Simulation summary

compound & symmetry & case & theory & remark & Co–C distance to the 4 nearest C neighbors [angstrom] & Co–C bond-stretching stiffness for each of the 4 C atoms closest to Co [eV/Å²] \\
\hline
4H-SiC & P6_3mc & point defect Co_Si, 4H, hexagonal Si site, charge state +1 & HSE06 & from a small supercell, whose images affect the defect strongly & 1.87 & 9.2 \\